| compound | symmetry | case | method | calculated Eg [eV] |
|---|---|---|---|---|
| tetragonal Ti2TaNbN4 | I4/mmm | - | DFT-r2SCAN | 0.00 |
| tetragonal Ir2PdSi2 | P4/mbm | - | mBEEF | 0.00 |
| (100)-oriented tetragonal PtNi3Al4 surface | I4/mmm | 4.1 Å film | DFT-r2SCAN | 0.00 |
| tetragonal Pd7ZnSb2As2 | I4/mmm | - | DFT-PBEsol | 0.00 |
| La3Ni4Si2 | C2/m | (010) surface, 4.0 Å film | HSE12 | 0.00 |
| Hf2S3 | C2/m | (010) surface, 15.9 Å film | DFT-r2SCAN | 0.00 |
| (11-20)-oriented rhombohedral NaScS2 surface | R-3m | 7.4 Å film | DFT-PBEsol | 2.04 |
| (101)-oriented tetragonal Ir2PdGa3 surface | P4/mmm | 14.0 Å film | r2SCAN+SOC | 0.00 |
| orthorhombic Rh5Ge2Si | Pbam | - | DFT-HSE06 | 0.00 |
| (100)-oriented orthorhombic ordered Cd0.5Hg0.5S surface | Pna21 | 3.6 Å film | TASK | 2.34 |
| monoclinic SrMg5Se6 | C2/m | - | evGW0@r2SCAN | 3.66 |
| (110)-oriented tetragonal WIr5Al4 surface | P4/mmm | 8.2 Å film | DFT-HSE06 | 0.00 |